Simulation summary

According to DD-r2SCAN, Mg on Zn's site next to a vacancy of Zn in InGaZnO4 (P2/m) (with its cations ordered, net spin 1 μB at charge -1 and 0 μB at charge -2) (remark: one charge is never the lowest (negative U)) has a (2−/1−) charge transition level above the VBM of 1.81 eV and a (2−/1−) charge transition level below the CBM of 2.28 eV.

According to DFT-r2SCAN, a complex of interstitial hydrogen and interstitial hydrogen (H<sub>i</sub>–H<sub>i</sub>) in c-boron nitride (charge 0, C3v symmetry, local vibrational mode: the 2nd highest of 3, mainly a stretch of B-H) has a mode localization (kinetic energy fraction) on the defect's H atom closest to B of 0.93, a fractional contribution to the mode kinetic energy from a B neighbour 1.09 Å away from the H of the defect of 0.06 and an angle of the vibration direction to a ⟨111⟩ axis for the defect's hydrogen atom nearest to boron of 0 degrees.